HfZrSSe3 in P3m1 / DFT-HSE06 / calculated max. energy gap near E_F: 0.918 eV / calculated E_LUMO − E_HOMO: 0.918 eV
α-quartz GeO2 in P3221 / DFT-HSE06 / calculated max. energy gap near E_F: 5.342 eV / calculated E_LUMO − E_HOMO: 5.342 eV; vs lab value: band gap = 6.6 eV (hexagonal, quartz type)
orthorhombic ordered Si₀.₅Ge₀.₅ in Pmma, orthorhombic, neutral Ge-on-Si antisite defect, -1.2% biaxial strain in the (100) plane (cubic {110}), 32-atom supercell / PBE0@PBE / calculated max. energy gap near E_F: 1.469 eV / calculated E_LUMO − E_HOMO: 1.469 eV; vs lab value: Si0.5Ge0.5 (alloy, amorphous): optical gap = 1.45 eV (film, hydrogenated a-Si,Ge:H, about 50 at.% Ge, glow discharge, Tauc plot)
monoclinic In₄Ga₃P₆As in Cm, monoclinic, neutral P-on-In antisite defect (site 3 of 4), supercell of 28 atoms / DFT-HSE06 / calculated max. energy gap near E_F: 0.549 eV / calculated E_LUMO − E_HOMO: 0.481 eV
Ba3Zr2HfO9 in P-3m1, Sr substituting for Ba (site 2 of 2), 1 in 6 / HSE06@PBE (remark: doubtful) / calculated max. energy gap near E_F: 5.102 eV
demicheleite-(Cl) (BiSCl), neutral native Bi interstitial, supercell of 24 atoms / PBEsol+D3 / calculated max. energy gap near E_F: 0.931 eV / calculated E_LUMO − E_HOMO: 0.000 eV; vs lab value: undoped BiSCl (SbSI type, Pnma): band gap = 1.89 eV
monoclinic OsRuAl₄ in C2/m, monoclinic, neutral Ru-on-Os antisite defect, supercell of 36 atoms / DFT-HSE06 / calculated max. energy gap near E_F: 0.638 eV / calculated E_LUMO − E_HOMO: 0.638 eV
InGa4AlN6 in P3m1, O substituting for N (site 5 of 6), 1 in 24 / DFT-PBE / calculated max. energy gap near E_F: 0.464 eV / calculated E_LUMO − E_HOMO: 0.000 eV